| formula | system | theory | remark | anisotropic component (A∥ − A_iso)/2 of the ⁹¹Zr hyperfine tensor [MHz] |
|---|---|---|---|---|
| monoclinic ZrO₂ | Al_Zr-C_O pair, charge 0, spin 1/2, on the O site with 3 Zr at a mean 2.09 Å, about C1 symmetry, nucleus: Zr with 7 O at 2.03 to 2.34 Å, 3.31 Å from the atom with the most spin | r2SCAN on HSE06 geometries | this charge is never the stable one; the isotropic part lacks core polarization; in a test radical the isotropic part was over 25% off the all-electron value | -1.44 |